Zn4Se3Te [Cm], +1% uniaxial strain along [010]
functional: DFT (LDA)
calculated energy gap: 0.88 eV

Fe2Pt2PdNi [Cm], [100] axis strained uniaxially by +3.6%
functional: DFT (LDA)
calculated energy gap: 0.00 eV

MgSnZn2O4 [P-42m]
functional: PBE0@PBE
calculated energy gap: 2.06 eV

SnHfSiO6 [P2], lattice parameters set to SnGeSiO6 values
functional: HSE06@PBE
calculated energy gap: 5.09 eV